First-principles data

Calculations on a P-3m1 hexagonal La2O3 (01-11) film, free-standing, 6 cation layers (indices based on a 3.9 × 3.9 × 6.1 Å unit cell, 2×1 supercell, coverage of 8 H2O per 55 Å² on each side) with LDA on r²SCAN+rVV10 geometries (remark: not checked against measurements) yield a ΔE with bulk hexagonal (P-3m1) and free H2O at 0 K as references of -588.0 meV per cation.